Simulation summary

## FeCoPdNi [Pmmm, orthorhombic]
PBEsol results
remark: doubtful
Fermi velocity averaged over the Fermi surface: 3.551 10⁵ m/s

## AgCu2Au [P3m1, trigonal], in the unit cell of AgCu2In
vdW-DF-cx results
Fermi velocity averaged over the Fermi surface: 10.94 10⁵ m/s

## Pb2CGe [R3m, rhombohedral]
revPBE results
remark: doubtful
Fermi velocity averaged over the Fermi surface: 6.845 10⁵ m/s

## hcp Mg [P63/mmc], started as hcp
TPSS results
remark: doubtful
Fermi velocity averaged over the Fermi surface: 8.881 10⁵ m/s